Computed values

Within HSE06, H interstitial near the amorphous ZrO2/amorphous Al2O3 interface (host a-ZrO2, depth from interface 2: 5.8 Å, bonded neighbors: 1 O at q = +1, 2 Zr at q = -1) (remark: one site in one model; a metastable level; the H stays a proton, with its electrons on the stack's own atoms; this method missed its lab check) is found to have a transition level above valence band of amorphous ZrO2 (0/-1) of 2.97 eV, a transition level below conduction band of amorphous ZrO2 (0/-1) of 2.09 eV, a transition level above valence band of amorphous Al2O3 (0/-1) of 2.60 eV and a transition level below conduction band of amorphous Al2O3 (0/-1) of 2.84 eV.